Simulation summary

formula	symmetry	case	method	result
chalcopyrite zinc tin nitride(110) surface	-	10.0 Å film	PET-OMat-S+D3(BJ) (machine-learned potential)	surface formation energy 1.81 J/m2
Pt2Pd4In	C2/m	(100) surface, 8.6 Å film	mBEEF	vacuum work function 4.89 eV